## Nb2Pd6Pt (C2/m)
DFT (r2SCAN) results
states at the Fermi level per eV per atom of its element (Nb 4d): 1.01
states at the Fermi level per eV per atom of its element (Pd 4d): 0.30
states at the Fermi level per eV per atom of its element (Pt 5d): 0.31

## Hf2Cu2Be15 (R-3m)
DFT (r2SCAN) results
states at the Fermi level per eV per atom of its element (Hf 5d): 0.58
states at the Fermi level per eV per atom of its element (Cu 3d): 0.11

## SrCa2MgNi (P4/mmm)
DFT (r2SCAN) results
states at the Fermi level per eV per atom of its element (Sr 4d): 0.76
states at the Fermi level per eV per atom of its element (Ca 3d): 0.37
states at the Fermi level per eV per atom of its element (Ni 3d): 0.31

## Y3Rh5Ga2 (P4/mbm)
DFT (r2SCAN) results
states at the Fermi level per eV per atom of its element (Y 4d): 0.43
states at the Fermi level per eV per atom of its element (Rh 4d): 0.34
states at the Fermi level per eV per atom of its element (Ga 4s): 0.066
states at the Fermi level per eV per atom of its element (Ga 4p): 0.32

## Mg3Pd3In (R-3m)
DFT (r2SCAN) results
states at the Fermi level per eV per atom of its element (Pd 4d): 0.18
states at the Fermi level per eV per atom of its element (In 5s): 0.14
states at the Fermi level per eV per atom of its element (In 5p): 0.52

## TiW (Cmmm)
DFT (r2SCAN) results
states at the Fermi level per eV per atom of its element (Ti 3d): 1.12
states at the Fermi level per eV per atom of its element (W 5d): 0.74

## ThSc3Ru4 (R-3m)
DFT (r2SCAN) results
states at the Fermi level per eV per atom of its element (Th 6d): 0.21
states at the Fermi level per eV per atom of its element (Th 5f): 0.058
states at the Fermi level per eV per atom of its element (Sc 3d): 0.18
states at the Fermi level per eV per atom of its element (Ru 4d): 0.46

## Ti2NbBi (P4/mmm)
DFT (r2SCAN) results
states at the Fermi level per eV per atom of its element (Ti 3d): 1.00
states at the Fermi level per eV per atom of its element (Nb 4d): 0.55
states at the Fermi level per eV per atom of its element (Bi 6s): 0.028
states at the Fermi level per eV per atom of its element (Bi 6p): 0.14

## La3Ni3Si (C2/m)
DFT (r2SCAN) results
states at the Fermi level per eV per atom of its element (La 5d): 0.91
states at the Fermi level per eV per atom of its element (La 4f): 0.092
states at the Fermi level per eV per atom of its element (Ni 3d): 0.42
states at the Fermi level per eV per atom of its element (Si 3p): 0.43

## Ag11Sb3 (Amm2)
DFT (r2SCAN) results
states at the Fermi level per eV per atom of its element (Ag 4d): 0.029
states at the Fermi level per eV per atom of its element (Sb 5s): 0.027
states at the Fermi level per eV per atom of its element (Sb 5p): 0.33

## TiNb2Si6 (C222)
DFT (r2SCAN) results
states at the Fermi level per eV per atom of its element (Ti 3d): 0.51
states at the Fermi level per eV per atom of its element (Nb 4d): 0.49
states at the Fermi level per eV per atom of its element (Si 3p): 0.077

## MgAgAu4Al2 (R-3m)
DFT (r2SCAN) results
states at the Fermi level per eV per atom of its element (Ag 4d): 0.056
states at the Fermi level per eV per atom of its element (Au 5d): 0.069
states at the Fermi level per eV per atom of its element (Al 3p): 0.37